Calculated properties

SiBr2I2* → SiBrI2* + Br* elementary reaction on Si-terminated ZrSi2 ((021) facet, axes c < a < b) / rev-vdW-DF2 (remark: not checked against measurements) / ΔE_rxn (species adsorbed separately): -1.68 eV
α-cristobalite SiO2(101) with 4.9 single silanols per nm², reaction O-SiH(NMe2)2* + OH → O-SiH(NMe2)(OH)* + NMe2 (ligand's substitution by a radical; following O-H* + SiH(NMe2)3 → O-SiH(NMe2)2* + HNMe2; the grafted Si is bonded to one O of the surface), 1.63 nm² cell / HSE06-D3(BJ)//r2SCAN+rVV10 (remark: not checked against measurements) / overall reaction energy ΔE (isolated reactants → isolated products): -1.43 eV / reaction energy at the best site found, after byproduct desorption and relative to the separated reactants: -1.51 eV / ΔE_rxn from separated reactants to products still adsorbed on the surface: -2.17 eV / ΔE_des (gaseous product): 0.74 eV
elementary step CH3CH(CH3)N* → CH3C(CH3)N* + H* on the Al/Cu-terminated η2-CuAl(001) surface, with cell axes ordered b < c < a / optB88-vdW//rev-vdW-DF2 (remark: not checked against measurements) / ΔE_rxn (species adsorbed separately): -0.31 eV
amorphous GeS2 network, reaction Ge-S + HCl → Ge-Cl + H-S of one molecule with one Ge-S bond, lowest found in a search over such bonds / rev-vdW-DF2 on r2SCAN+rVV10 geometries (remark: the same calculation in r2SCAN+rVV10 missed its lab check on reaction energies; a learned potential made the glass; includes a settling of the glass itself) / Δ_rE relative to the infinitely separated molecule and glass, negative if exoergic: -1.08 eV
silicon (100) surface in the 2×1 reconstruction with one hydrogen atom at each end of every dimer, etch step F2(g) → F (on a further Si) + F (on the site's neighbour Si), with none of the surface's bonds parted (the first reaction of F2 near the Si-Si back bond of (*Si)2(*SiH)SiH; doped with P; P in place of a subsurface Si, two bonds from the site), 1.18 nm² cell / RPBE//r2SCAN+rVV10 (remark: not checked against measurements; a state is metallic, and so sensitive to the k-mesh; for very heavy doping, and the dopant's effect is uncertain by about 0.1 eV) / product energy relative to the separated reactants: -4.57 eV
OCHCHCO* → OCCHCO* + H* on Rh(100) / rev-vdW-DF2 (remark: not checked against measurements) / ΔE_rxn (species adsorbed separately): 0.19 eV
reaction CH3CH2I* → C2H5* + I* on Ru(0001) precovered with 2.9 TMM per nm², 1.02 nm² cell, tmm: trimethylenemethane / r2SCAN+rVV10//rev-vdW-DF2 (remark: not checked against measurements) / ΔE_rxn (species adsorbed separately): -1.92 eV
H-saturated diamond(110), reaction H* + H* → H2(g) (recombinative desorption) at two bonded surface atoms (C-H and C-H), 1.07 nm² cell / HSE06-D3(BJ)//r2SCAN+rVV10 (remark: not checked against measurements) / reaction energy to the separated products: 3.68 eV / reaction energy to the adsorbed products, before desorption: 3.59 eV / energy required to desorb the gaseous product: 0.09 eV
the reaction C2H4* → 2 CH2* on Co/Si-terminated CoSi2(110) / RPBE//rev-vdW-DF2 (remark: not checked against measurements) / ΔE_rxn (species adsorbed separately): -0.05 eV
reaction HI* → H* + I* on Ru/Si-terminated CsCl-type RuSi(110) precovered with 5.1 I per nm², 0.97 nm² cell / RPBE//rev-vdW-DF2 (remark: not checked against measurements; the layer rearranges into a higher form than its reference, and a lower one may exist) / ΔE_rxn (species adsorbed separately): -0.21 eV
BH3* → BH2* + H* on Mo(321) precovered with 10.8 F/nm², 1.11 nm² cell / rev-vdW-DF2 (remark: not checked against measurements; the layer rearranges into a higher form than its reference, and a lower one may exist) / ΔE_rxn (species adsorbed separately): -0.03 eV
clean InAs(001)-β2(2×4), reaction PH2C(CH3)3(g) → PHC(CH3)3* + H* (dissociative adsorption) at the two atoms of one dimer (bare As and bare As), the dimer is a top one, 2.96 nm² cell / r2SCAN+rVV10 (remark: not checked against measurements) / reaction energy from separated reactants to product: -0.36 eV
reaction Ni(CH2CHCH)* → Ni* + CH2CHCH* on Ni-terminated δ-Ni2Si(100) (axes b < a < c) precovered with 8.6 SiCl per nm², 1.05 nm² cell / rev-vdW-DF2 (remark: this method puts whole depositions too far uphill; the layer rearranges into a higher form than its reference, and a lower one may exist; the layer rearranges into a lower form than its reference; the surface itself rearranges; the layer has a lower arrangement that the search missed) / ΔE_rxn (species adsorbed separately): 1.58 eV
the reaction Al(acac)(CH3)* → Al(acac)* + CH3* on Al/Cu-terminated θ-CuAl2(101), acac: acetylacetonate / rev-vdW-DF2 (remark: this method puts whole depositions too far uphill) / ΔE_rxn (species adsorbed separately): 0.75 eV
*SiH3SiH2SiH2 decomposition to *SiH2SiH2 + *SiH3 over the Ni/Si-terminated (010) facet of NiSi (lattice constants b < a < c) / r2SCAN+rVV10//rev-vdW-DF2 (remark: not checked against measurements; an adsorbate has partly split; a pose with a barely broken bond is lower) / ΔE_rxn (species adsorbed separately): -0.40 eV
otherwise clean Ge(001)-2×1, reaction I* + H* → HI(g) (recombinative desorption) at neighbouring atoms of two dimers in one row (Ge-I and Ge-H), 2.56 nm² cell / RPBE//r2SCAN+rVV10 (remark: not checked against measurements) / reaction energy to the separated products: 1.35 eV
amorphous Zn2SiO4, reaction Zn-O + HCl → Zn-Cl + H-O of one molecule with one Zn-O bond, at one 1.92 Å bond picked for a low transition state and for a low product, with the attacked Zn bonded to 4 O, and the leaving O to 1 Si and 2 Zn at angles of 94° and 153° to the bond / r2SCAN on r2SCAN+rVV10 geometries (remark: the same calculation in r2SCAN+rVV10 missed its lab check on reaction energies; a learned potential made the glass; other bonds change too; the search is unsure in glasses with a metal; the molecule splits at another bond first; the attacked bond doesn't fully break; counted from a lower form of the glass) / Δ_rE relative to the infinitely separated molecule and glass, negative if exoergic: -1.83 eV
NH3* + I* -> NH2* + HI* step on the Al-terminated Ni2Al3(10-11) slab / RPBE//rev-vdW-DF2 (remark: not checked against measurements) / ΔE_rxn (species adsorbed separately): 1.32 eV
reaction Al(MeCp)(CH3)2* → Al(MeCp)(CH3)* + CH3* on Al-terminated D023-ZrAl3(110) / optB88-vdW//rev-vdW-DF2 (remark: this method puts whole depositions too far uphill) / ΔE_rxn (species adsorbed separately): -0.11 eV
3/4-ML F-covered GaN(0001) (ML = one F per top Ga), ligand transfer F* + SiHCl(CH3)2 → Cl* + SiHF(CH3)2, which hands Cl to a top Ga atom (originally bonded to 3 N and 3 F), 1.40 nm² cell / r2SCAN+rVV10 (remark: not checked against measurements; other bonds change too; the polar slab has an unscreened field) / reaction energy from the deepest bound state found to the separated products: 1.43 eV
the reaction SiCl2CH3* → CH3* + SiCl2* on Si/Ti-terminated Ti5Si3(0001) / RPBE//rev-vdW-DF2 (remark: not checked against measurements; the program warned about an electronic state) / ΔE_rxn (species adsorbed separately): -0.30 eV
otherwise adsorbate-free AlAs(110), reaction PH2* → PH* + H* (decomposition of an adsorbed fragment; the group's H moves to a surface Al atom that is two bonds from its site, and its P atom bonds to a surface As atom that is three or more bonds from its site) at two bonded surface atoms (Al-PH2 and As-H), 1.36 nm² cell / HSE06-D3(BJ)//r2SCAN+rVV10 (remark: not checked against measurements) / reaction energy (E_products − E_reactants): 0.71 eV / reaction energy (to the product, at the best site found): 0.47 eV
reaction Al(N(CH3)2)2* → Al(N(CH3)2)* + N(CH3)2* on Al/Rh-terminated RhAl(110) precovered with 11.9 Al per nm², 1.01 nm² cell / r2SCAN+rVV10//rev-vdW-DF2 (remark: this method puts whole depositions too far uphill) / ΔE_rxn (species adsorbed separately): -0.41 eV
hydrogenated amorphous silicon carbonitride (a-SiCN:H, 21 at.% H, Si46N32C26H28 cell), reaction Si-H + HBr → Si-Br + H2 of one molecule with one Si-H bond, at one 1.5 Å bond picked as typical, with the attacked Si bonded to H at 1.50, C at 1.82, C at 1.84 and C at 1.88 Å, and the leaving H to 1 Si / PBE0-D3(BJ) on r2SCAN+rVV10 geometries (remark: the same calculation in r2SCAN+rVV10 missed its lab check on reaction energies; the glass is a bond-switching model; this glass's gap and easiest reactions may be those of defects) / net reaction energy (zero at infinitely separated molecule and glass, byproduct evolved as free gas, exothermic negative): -0.61 eV